Formula, Symmetry, System, Functional, Remark, Result
MnCoNi6, C2/m, "neutral Co-on-Mn antisite, 32-atom cell", PBEsol, -, density of states within about 0.4 eV of the Fermi level 1.332 states/eV per atom; spin polarisation near the Fermi level -44.86 %; net spin moment of the cell 32.5 μB; largest spin moment on one atom 3.087 μB
Fe2Co3PdPt, Cm, -, LDA, -, net magnetic moment 1.56 μB/atom
Hf2CoRh, "P4/mmm, #123", -, PET-OMat-S (machine-learned potential), -, volume 16.5 Å³/atom
Fe2Ni5, C2/c, "(100) surface, 10.9 Å film", EAM (force field), -, surface energy 2.08 J/m2
YbAl2Si2, "P-3m1, #164", "(11-20) facet, t_film = 16.5 Å", r²SCAN+SOC, doubtful: it includes the strain energy of another functional's geometry, surface energy 1.15 J/m2
BeCdPb2As4, I-42m, -, TPSS, -, density of states within about 0.4 eV of the Fermi level 0.188 states/eV per atom
Nb2O3, C2/c, "(001) surface, 9.2 Å film", HSE06, doubtful: it includes the strain energy of another functional's geometry, surface energy 1.84 J/m2
LaIrNi2, "R3m, #160", "Fe substitutional on Ir, substituted fraction x = 1/8", SOGGA, -, density of states within about 0.4 eV of the Fermi level 0.895 states/eV per atom; spin polarisation near the Fermi level -4.11 %; net spin moment of the cell 2.863 μB; largest spin moment on one atom 2.394 μB
MgMn2Cl6, C2/m, -, vdW-DF2, not the ground state; doubtful, mean electron effective mass 2.32 m_e
ordered Hf0.4Zr0.6C, "C2/m, #12", "(100) facet, t_film = 4.7 Å", HISS, -, work function 3.74 eV
AuCu5, "Cmmm, #65", "(100) facet, t_film = 11.0 Å", r2SCAN, -, mean distance to the nearest neighbour 2.520 Å; distance between the film's outermost nuclei 9.366 Å; shortest distance between two atoms 2.459 Å
IrPTe, "Pca21, #29", "(010) facet, t_film = 18.2 Å", HISS, -, ionization energy 5.63 eV